DFT results

Crystal	Symmetry	Method	Result	lab value
Li5FeSi2O8	C2	r2SCAN+U	electron density of states mass 31 m_e; effective density of conduction states at 300 K 4.4e+21 per cm³; distance to the next conduction band of its spin 0.10 eV; hole mass 7.6 m_e; hole density of states mass 13 m_e; effective density of valence states at 300 K 1.2e+21 per cm³	-
BaFeO2Br	C2/m	r2SCAN+U	electron density of states mass 13 m_e; effective density of conduction states at 300 K 1.2e+21 per cm³; distance to the next conduction band of its spin 0.00 eV; hole mass 8.7 m_e; hole density of states mass 12 m_e; effective density of valence states at 300 K 1e+21 per cm³	-
C7H3Cl2NO4	P-1	r2SCAN+rVV10	electron density of states mass 5.8 m_e; effective density of conduction states at 300 K 3.5e+20 per cm³; distance to the next conduction band 0.01 eV; hole mass 2.7 m_e; hole density of states mass 4.1 m_e; effective density of valence states at 300 K 2.1e+20 per cm³	-
Na5MnS4 (sodium manganese sulfide)	Pmmn	r²SCAN	electron density of states mass 2.5 m_e; effective density of conduction states at 300 K 9.7e+19 per cm³; distance to the next conduction band of its spin 0.00 eV; distance to the conduction bottom of the other spin 1.92 eV; hole mass 2.1 m_e; hole density of states mass 2.6 m_e	-
BaLaAgSe3 (barium lanthanum silver selenide)	Cmcm	r2SCAN+rVV10	electron density of states mass 0.82 m_e; effective density of conduction states at 300 K 1.9e+19 per cm³; distance to the next conduction band 0.31 eV; hole mass 0.98 m_e; hole density of states mass 1.1 m_e; effective density of valence states at 300 K 2.9e+19 per cm³	-
Li3ErY2Se6 (lithium erbium yttrium selenide)	C2/m	r²SCAN	electron density of states mass 1.2 m_e; effective density of conduction states at 300 K 3.3e+19 per cm³; distance to the next conduction band 0.54 eV; hole mass 0.77 m_e; hole density of states mass 2.1 m_e; effective density of valence states at 300 K 7.8e+19 per cm³	-
NaTlSO4	P31c	r²SCAN	electron density of states mass 1.8 m_e; effective density of conduction states at 300 K 6e+19 per cm³; distance to the next conduction band 0.55 eV; hole mass 4.0 m_e; hole density of states mass 7.8 m_e; effective density of valence states at 300 K 5.4e+20 per cm³	-
Sr2VMoO6 (strontium vanadium molybdenum oxide)	Fmm2	r2SCAN+U	electron density of states mass 2.8 m_e; effective density of conduction states at 300 K 1.2e+20 per cm³; distance to the next conduction band of its spin 0.02 eV; hole mass 4.1 m_e; hole density of states mass 8.6 m_e; effective density of valence states at 300 K 6.3e+20 per cm³	-
C11H16Cl3N3OV	P21	r2SCAN+rVV10	electron density of states mass 8.5 m_e; effective density of conduction states at 300 K 6.2e+20 per cm³; distance to the next conduction band of its spin 0.00 eV; distance to the conduction bottom of the other spin 0.36 eV; hole mass 27 m_e; hole density of states mass 11 m_e	-
Na2CdGeS4	I-4	r2SCAN+rVV10	electron density of states mass 0.32 m_e; effective density of conduction states at 300 K 4.5e+18 per cm³; distance to the next conduction band 1.39 eV; hole mass 1.3 m_e; hole density of states mass 1.3 m_e; effective density of valence states at 300 K 3.9e+19 per cm³	-
CH3I	Pnma	r2SCAN+rVV10	electron density of states mass 1.5 m_e; effective density of conduction states at 300 K 4.6e+19 per cm³; distance to the next conduction band 0.29 eV; hole mass 2.1 m_e; hole density of states mass 3.8 m_e; effective density of valence states at 300 K 1.9e+20 per cm³	-
AgBeCl3 (silver beryllium chloride)	P21/c	r2SCAN+rVV10	electron density of states mass 0.49 m_e; effective density of conduction states at 300 K 8.6e+18 per cm³; distance to the next conduction band 0.68 eV; hole mass 12 m_e; hole density of states mass 11 m_e; effective density of valence states at 300 K 9.3e+20 per cm³	-
Tl2Ni(CN)4	P21/c	r²SCAN	electron density of states mass 3.4 m_e; effective density of conduction states at 300 K 1.6e+20 per cm³; distance to the next conduction band 0.00 eV; hole mass 4.1 m_e; hole density of states mass 4.0 m_e; effective density of valence states at 300 K 2e+20 per cm³	-
Ca2FeNbO6	P21/c	r2SCAN+U	electron density of states mass 3.9 m_e; effective density of conduction states at 300 K 1.9e+20 per cm³; distance to the next conduction band of its spin 0.00 eV; hole mass 3.0 m_e; hole density of states mass 3.8 m_e; effective density of valence states at 300 K 1.9e+20 per cm³	-
Cs3AmF8 (cesium americium fluoride)	I4/mmm	r²SCAN	electron density of states mass 20 m_e; effective density of conduction states at 300 K 2.3e+21 per cm³; distance to the next conduction band of its spin 0.00 eV; distance to the conduction bottom of the other spin 1.40 eV; hole mass 16 m_e; hole density of states mass 8.9 m_e	-
C27H34N6RuSi3	R3	r2SCAN+rVV10	electron density of states mass 19 m_e; effective density of conduction states at 300 K 2.1e+21 per cm³; distance to the next conduction band 0.00 eV; hole density of states mass 16 m_e; effective density of valence states at 300 K 1.6e+21 per cm³; distance to the next valence band 0.00 eV	-
monoclinic ZnAs2	-	r²SCAN	electron density of states mass 0.17 m_e; effective density of conduction states at 300 K 1.8e+18 per cm³; distance to the next conduction band 0.42 eV; hole mass 0.31 m_e; hole density of states mass 0.84 m_e; effective density of valence states at 300 K 1.9e+19 per cm³	hole mass = 2.45 m_e (monoclinic)
C6HOF5	P21/c	r2SCAN+rVV10	electron density of states mass 0.64 m_e; effective density of conduction states at 300 K 1.3e+19 per cm³; distance to the next conduction band 0.81 eV; hole mass 11 m_e; hole density of states mass 15 m_e; effective density of valence states at 300 K 1.4e+21 per cm³	-
TiFeRuSi (titanium iron ruthenium silicide)	F-43m	r²SCAN	electron density of states mass 1.9 m_e; effective density of conduction states at 300 K 6.4e+19 per cm³; distance to the next conduction band 0.05 eV; hole mass 0.40 m_e; hole density of states mass 0.81 m_e; effective density of valence states at 300 K 1.8e+19 per cm³	-
Sr2MgWN4 (strontium magnesium tungsten nitride)	Pmmn	r²SCAN	electron density of states mass 1.8 m_e; effective density of conduction states at 300 K 6e+19 per cm³; distance to the next conduction band 0.59 eV; hole mass 2.3 m_e; hole density of states mass 3.5 m_e; effective density of valence states at 300 K 1.6e+20 per cm³	-
Cd4SiS6	Cc	r²SCAN	electron density of states mass 0.23 m_e; effective density of conduction states at 300 K 2.7e+18 per cm³; distance to the next conduction band 1.29 eV; hole mass 1.6 m_e; hole density of states mass 1.9 m_e; effective density of valence states at 300 K 6.4e+19 per cm³	-
Ga2Al2GeO8	C2/m	r²SCAN	electron density of states mass 0.36 m_e; effective density of conduction states at 300 K 5.5e+18 per cm³; distance to the next conduction band 2.04 eV; hole mass 4.4 m_e; hole density of states mass 5.9 m_e; effective density of valence states at 300 K 3.6e+20 per cm³	-
RbLu(NH2)4	C2/c	r²SCAN	electron density of states mass 0.46 m_e; effective density of conduction states at 300 K 7.8e+18 per cm³; distance to the next conduction band 1.55 eV; hole mass 4.7 m_e; hole density of states mass 12 m_e; effective density of valence states at 300 K 9.9e+20 per cm³	-
BaCuPo2O7	Ama2	r²SCAN	electron density of states mass 3.4 m_e; effective density of conduction states at 300 K 1.6e+20 per cm³; distance to the next conduction band of its spin 0.47 eV; hole mass 1.6 m_e; hole density of states mass 4.5 m_e; effective density of valence states at 300 K 2.4e+20 per cm³	-